We ran r2SCAN on CePd2Sn4 [Cmcm] and found that its magnitude of m$_{s}$(Ce) with SOC is 1.02 μB and its total spin magnetic moment with spin-orbit coupling is 1.10 μB per formula unit. When TlTmSnBr$_{6}$ [P312] is calculated with HSE06 (remark: 4f levels left out), the calculated E$_{g}$ is 3.92 eV. We ran r²SCAN+rVV10 on Ra2NiSb2 [C2/m] and found that its calculated E$_{g}$ (with SOC) is 0.00 eV. When Pd$_{3}$Zn$_{4}$ [R$\bar{3}$m] is calculated with r2SCAN, the volume-normalised absorption cross-section of a small spherical particle in water over 400–700 nm is 27 μm²/μm³ and the volume-normalised absorption cross-section of a small spherical particle in water over 700–1350 nm is 2.7 μm²/μm³. When Sr2Ca2Ni3C5 [C2/m] is calculated with r2SCAN, the average QTAIM atomic volume of Sr is 18.9 Å3, the average QTAIM atomic volume of Ca is 14.1 Å3, the average QTAIM atomic volume of Ni is 19.1 Å3 and the average QTAIM atomic volume of C is 15.3 Å3. When Ca3Cu2O4Cl2 [I4/mmm] is calculated with HSE06, the maximum absolute local magnetic moment on Cu (atomic-sphere integration) is 0.66 μB. We ran r2SCAN on TlIrIO$_{6}$ [P312] and found that its CBM effective mass is 5.80 m0. When Zr$_{2}$Cu$_{2}$P$_{3}$ [C2/m] is calculated with r2SCAN, the Im ε$_{inter}$ at ħω = 3 eV is 16 and the Im ε$_{inter}$ at ħω = 5 eV is 9.9. We ran r²SCAN+rVV10 on Cs3LaNd2Se6 [C2/m] and found that its formation energy is -2.05 eV/atom. When Y$_{4}$Ni$_{2}$Zn$_{3}$ [P2/m] is calculated with r2SCAN, the formation energy is -0.38 eV/atom. We ran r2SCAN on Na2VPN4 [I-4] and found that its electron effective mass in the ab plane is 2.9 m0 and its electron effective mass along the c axis is 2.4 m0. When Zr$_{2}$V$_{3}$Co [Amm2] is calculated with r2SCAN, the formation energy is -0.07 eV/atom.